Simulation summary

bare Ru(0001) surface relative to amorphous SiO2 with 4.1 OH nm⁻², initial uptake of MoOF4 with no inhibitor, precursor partial pressure 10 Pa; transition-state theory on rev-vdW-DF2//r²SCAN+rVV10 (no better than guessing on published processes) (remark: this method missed its lab check on sticking probabilities; first steps on ideal surfaces, not a film's selectivity; one patch of a glass that a learned potential made; the limits are for a further step that takes 1 s or no time; the slab has a lower form; this approach missed its lab check on selectivity; uptake on Ru(0001) may be too high); lower bound on log10 of the ratio of uptake rates, Ru(0001) to SiO2, at 400 °C -1.1; lower bound on log10 of the ratio of uptake rates, Ru(0001) to SiO2, at 550 °C -3.1; upper bound of log_10(r_Ru(0001)/r_SiO2), r = uptake rate, at 400 °C 1.5; upper bound of log_10(r_Ru(0001)/r_SiO2), r = uptake rate, at 550 °C 2.1